optB88-vdW on rev-vdW-DF2 geometries run on unfunctionalized RuAl(110), ordered monolayer of the phosphonic acid C4H11O3P (R-PO(OH)2 → RPO3* + H2, R = butyl) (remark: not checked against measurements; r2SCAN+rVV10's magnetism here may be an artefact; a small difference, which magnifies errors; at one density or more, the molecules pull a cation off the surface, and may etch it) finished: reaction energy per additional molecule as coverage goes from 3.19 to 3.99 nm⁻² (negative if favourable) = 0.8 eV
BEEF-vdW on rev-vdW-DF2 geometries run on unfunctionalized RuO₂(110), ordered monolayer of the thiol C4H10S (R-SH → RS* + H*, R = butyl, H* on a surface anion) (remark: not checked against measurements; r2SCAN+rVV10's magnetism here may be an artefact; a small difference, which magnifies errors; at one density or more, without spin, though the layer may be magnetic) finished: reaction energy per additional molecule as coverage goes from 2.55 to 3.40 nm⁻² (negative if favourable) = -1.2 eV, reaction energy per additional molecule as coverage goes from 3.40 to 5.10 nm⁻² (negative if favourable) = -1.2 eV
rev-vdW-DF2 run on pristine Rh(111), ordered monolayer of the amine C6H7N (R-NH2 → RNH2*, R = phenyl) (remark: not checked against measurements; a small difference, which magnifies errors; at one density or more, not every molecule is bonded to the surface) finished: reaction energy per additional molecule as coverage goes from 4.02 to 4.60 nm⁻² (negative if favourable) = -0.7 eV
optB88-vdW on rev-vdW-DF2 geometries run on pristine Ta(110), ordered monolayer of the phosphonic acid C6H7O3P (R-PO(OH)2 → RPO3H* + ½ H2, R = phenyl) (remark: not checked against measurements; a small difference, which magnifies errors; at one density or more, a proton has passed between the heads, so the equation gives their average form; at one density or more, a ring has leant over, and binds through its carbons) finished: reaction energy per additional molecule as coverage goes from 4.35 to 5.21 nm⁻² (negative if favourable) = -1.3 eV
r2SCAN+rVV10 on rev-vdW-DF2 geometries run on unfunctionalized NiAl(110), ordered monolayer of the thiol C12H10S (R-SH → RS* + ½ H2, R = biphenyl-4-yl) (remark: not checked against measurements; a small difference, which magnifies errors) finished: reaction energy per additional molecule as coverage goes from 3.46 to 4.33 nm⁻² (negative if favourable) = -2.5 eV
optB88-vdW on rev-vdW-DF2 geometries run on unfunctionalized GaN(10-10), ordered monolayer of the thiol C12H23F3S (R-SH → RS* + H*, R = 12,12,12-trifluorododecyl, H* on a surface anion) (remark: not checked against measurements; a small difference, which magnifies errors) finished: reaction energy per additional molecule as coverage goes from 2.43 to 3.04 nm⁻² (negative if favourable) = -4.6 eV, reaction energy per additional molecule as coverage goes from 3.04 to 4.06 nm⁻² (negative if favourable) = -4.1 eV
r2SCAN+rVV10 on rev-vdW-DF2 geometries run on pristine Pt(111), ordered monolayer of the phosphonic acid C11H26NO3P (R-PO(OH)2 → RPO3H* + ½ H2, R = 11-aminoundecyl) (remark: not checked against measurements; a small difference, which magnifies errors) finished: reaction energy per additional molecule as coverage goes from 3.75 to 4.28 nm⁻² (negative if favourable) = -1.2 eV
BEEF-vdW on rev-vdW-DF2 geometries run on bare Au(111), ordered monolayer of the alcohol C10H5F17O (R-OH → RO* + ½ H2, R = 1H,1H,2H,2H-perfluorodecyl) (remark: not checked against measurements; without the herringbone reconstruction; a small difference, which magnifies errors) finished: reaction energy per additional molecule as coverage goes from 2.29 to 2.75 nm⁻² (negative if favourable) = 0.3 eV, reaction energy per additional molecule as coverage goes from 2.75 to 3.43 nm⁻² (negative if favourable) = 0.1 eV
r2SCAN+rVV10 on rev-vdW-DF2 geometries run on clean monoclinic WO₃(001), ordered monolayer of C6H6O (R-OH → RO* + H*, R = phenyl, H* on a surface anion) (remark: not checked against measurements; a small difference, which magnifies errors; at one density or more, protons moved, so the layer isn't quite the equation's product) finished: reaction energy per additional molecule as coverage goes from 1.84 to 3.69 nm⁻² (negative if favourable) = -1.5 eV
BEEF-vdW on rev-vdW-DF2 geometries run on clean rutile TiO₂ (110) surface, ordered monolayer of the amine C4H11N (R-NH2 → RNH2*, R = butyl) (remark: not checked against measurements; sensitive to the slab's thickness; a small difference, which magnifies errors; at one density or more, not every molecule is bonded to the surface) finished: reaction energy per additional molecule as coverage goes from 3.49 to 5.23 nm⁻² (negative if favourable) = -0.9 eV
r2SCAN+rVV10 on rev-vdW-DF2 geometries run on unfunctionalized AlN(10-10), ordered monolayer of the alcohol C8H18O (R-OH → RO* + H*, R = octyl, H* on a surface anion) (remark: not checked against measurements; a small difference, which magnifies errors) finished: reaction energy per additional molecule as coverage goes from 2.59 to 3.24 nm⁻² (negative if favourable) = -3.9 eV, reaction energy per additional molecule as coverage goes from 3.24 to 4.32 nm⁻² (negative if favourable) = -3.9 eV
r2SCAN+rVV10 on rev-vdW-DF2 geometries run on pristine Al(111), ordered monolayer of the alcohol C18H38O (R-OH → RO* + ½ H2, R = octadecyl) (remark: not checked against measurements; a thicker slab binds a little more weakly; a small difference, which magnifies errors) finished: reaction energy per additional molecule as coverage goes from 3.63 to 4.15 nm⁻² (negative if favourable) = -2.6 eV, reaction energy per additional molecule as coverage goes from 4.15 to 4.84 nm⁻² (negative if favourable) = -1.3 eV